Task: estimate the transition-state theory on RPBE//r²SCAN+rVV10 result for the etch step (*O)2SiF2 + HF(g) + iPrOH(g) → (*O)SiF3 + *OH + CH3(CH(CH3)(OH))(g) (HF breaking the Si-O back bond, with iPrOH as the proton's relay; once the site has reacted with 1 HF) on amorphous SiO2 with a surface OH density of 4.1 nm⁻² (fourfold-coordinated Si, initially 1.57/1.58 Å from its F neighbors and 1.60/1.61 Å from its O neighbors, 1.61 Å bond dissociates, 1.45 nm² simulation cell) (remark: r2SCAN+rVV10 missed its lab check on barriers; one patch of a glass that a learned potential made; one site of one small amorphous model; the surface is metastable, as it has a lower form).
Answer: log10(k/s⁻¹) for barrier crossing from the adsorbed state at 25 °C -1.3, log10(k/s⁻¹) for barrier crossing from the adsorbed state at 250 °C 4.8 and log10(k/s⁻¹) for barrier crossing from the adsorbed state at 600 °C 8.0

Q: What does transition-state theory on rev-vdW-DF2//r²SCAN+rVV10 give for the reaction H* + H* → H2(g) (recombinative desorption) at facing atoms of two dimer rows (Ge-H and Ge-H) on otherwise bare Ge(001)-(2×1) (2.56 nm² supercell) (remark: r2SCAN+rVV10 missed its lab check on barriers)?
A: The log k (base 10, s⁻¹), 300 °C is 1.4, the log k (base 10, s⁻¹), 400 °C is 3.3 and the log k (base 10, s⁻¹), 500 °C is 4.6.

Q: What does transition-state theory on rev-vdW-DF2//r²SCAN+rVV10 give for the reaction SiH3(NiPr2) → SiH3* + NiPr2* (dissociative adsorption) on bare Si(100)-p(2×2) with buckled dimers (cell area 1.18 nm²) (remark: r2SCAN+rVV10 missed its lab check on barriers; the path was followed in a higher electronic state)?
A: The log10(k/s⁻¹) from the adsorbed state at 100 °C is 8.5, the log10(k/s⁻¹) from the adsorbed state at 200 °C is 9.3, the log10(k/s⁻¹) from the adsorbed state at 300 °C is 9.8 and the log10(k/s⁻¹) from the adsorbed state at 400 °C is 10.2.

Task: estimate the transition-state theory on rev-vdW-DF2//r²SCAN+rVV10 result for the reaction N-H* + B(NMe2)3 → N-B(NMe2)2* + HNMe2 (first ligand exchange) on β-phase Si3N4(0001) at coverages of 6.0 NH2 nm⁻² and 6.0 NH nm⁻² (cell area 1.50 nm²) (remark: r2SCAN+rVV10 missed its lab check on barriers).
Answer: log10(k/s⁻¹) from the adsorbed state at 100 °C -14.7, log10(k/s⁻¹) from the adsorbed state at 200 °C -9.1, log10(k/s⁻¹) from the adsorbed state at 300 °C -5.4 and log10(k/s⁻¹) from the adsorbed state at 400 °C -2.8

Task: estimate the transition-state theory on HSE06-D3(BJ)//r²SCAN+rVV10 result for the reaction O-Si(SiCl3)Cl2* + H2O → O-Si(SiCl3)Cl(OH)* + HCl (co-reactant's ligand exchange; following O-H* + Si2Cl6 → O-Si(SiCl3)Cl2* + HCl; the grafted Si is bonded to one O and two OH of the surface; SiCl3 = trichlorosilyl) on hydroxylated α-Al2O3 (0001) with a bridging OH density of 15.3 nm⁻² (cell area 1.37 nm²) (remark: r2SCAN+rVV10 missed its lab check on barriers; the products lie above the transition state; the saddle may be that of another motion).
Answer: log10(k/s⁻¹) from the adsorbed state at 300 °C 7.9 and log10(k/s⁻¹) from the adsorbed state at 400 °C 8.5

Task: estimate the transition-state theory on RPBE//r²SCAN+rVV10 result for the reaction O-H* + O-InCl2* → (O)2InCl* + HCl (later ligand exchange; following O-H* + InCl3 → O-InCl2* + HCl; the grafted In is bonded to one O and one OH of the surface) on hydroxylated bixbyite In2O3(111) with 3.4×10¹⁴ cm⁻² bridging OH groups (1.78 nm² supercell) (remark: r2SCAN+rVV10 missed its lab check on barriers).
Answer: log k (base 10, s⁻¹), 100 °C -16.7, log k (base 10, s⁻¹), 200 °C -10.3, log k (base 10, s⁻¹), 300 °C -6.2 and log k (base 10, s⁻¹), 400 °C -3.3

Q: What does transition-state theory on r²SCAN+rVV10 give for the reaction O-H* + AlEt3 → O-AlEt2* + C2H6 (first ligand exchange) on (001) surface of monoclinic HfO2, hydroxylated with 7.6 bridging OH per nm² (cell area 1.06 nm²) (remark: this method missed its lab check on barriers)?
A: The log10(k/s⁻¹) from the adsorbed state at 100 °C is 9.7, the log10(k/s⁻¹) from the adsorbed state at 200 °C is 10.4, the log10(k/s⁻¹) from the adsorbed state at 300 °C is 10.8 and the log10(k/s⁻¹) from the adsorbed state at 400 °C is 11.1.

Q: What does transition-state theory on HSE06-D3(BJ)//r²SCAN+rVV10 give for the reaction Ga(C2H5)3(g) → Ga(C2H5)2* + C2H5* (dissociative adsorption; Ga(C2H5)2 goes to the As atom and C2H5 to the Ga atom) at two bonded surface atoms (bare Ga and bare As) on clean GaAs(111)A-2×2 (1.66 nm² cell) (remark: r2SCAN+rVV10 missed its lab check on barriers)?
A: The log10(k/s⁻¹) from the adsorbed state at 400 °C is 11.1, the log10(k/s⁻¹) from the adsorbed state at 550 °C is 11.3 and the log10(k/s⁻¹) from the adsorbed state at 700 °C is 11.4.

Task: estimate the transition-state theory on HSE06-D3(BJ)//r²SCAN+rVV10 result for the etch step (*NH)(*O)SiF2 + HF(g) + NH3(g) → (*NH)SiF3 + *OH + NH3(g) (HF breaking the Si-O back bond, with NH3 as the proton's relay; once the site has reacted with 1 HF) on amorphous Si2N2O with surface concentrations [NH2] = 1.7 nm⁻², [OH] = 3.4 nm⁻² and [NH] = 3.4 nm⁻² (Si centre, initial d(Si–F) = 1.58, 1.60 Å, d(Si–O) = 1.62 Å, d(Si–N) = 1.68 Å, breaking the bond initially 1.62 Å long, 1.18 nm² cell) (remark: r2SCAN+rVV10 missed its lab check on barriers; a higher saddle may lie on the way; a proton is already shared or passed in the adsorbed state; its edge-sharing tetrahedra may be unusually reactive; one patch of a glass that a learned potential made; one site of one small amorphous model; the surface is metastable, as it has a lower form).
Answer: log10(k/s⁻¹) for barrier crossing from the adsorbed state at 25 °C -19.8, log10(k/s⁻¹) for barrier crossing from the adsorbed state at 250 °C -6.5 and log10(k/s⁻¹) for barrier crossing from the adsorbed state at 600 °C 0.6

Q: What does transition-state theory on HSE06-D3(BJ)//r²SCAN+rVV10 give for the etch step (*Ge)GeF3 → *GeF + GeF2(g) (GeF2 leaving; once the site has reacted with 2 F2) on Si0.5Ge0.5(100)-(2×1), with one F on each dimer atom (1.22 nm² supercell) (remark: r2SCAN+rVV10 missed its lab check on barriers; one random arrangement of the alloy; other bonds change too; the products lie above the transition state)?
A: The base-10 logarithm of the rate constant over the barrier, in s⁻¹, at 25 °C is -8.4, the base-10 logarithm of the rate constant over the barrier, in s⁻¹, at 250 °C is 1.0 and the base-10 logarithm of the rate constant over the barrier, in s⁻¹, at 600 °C is 6.0.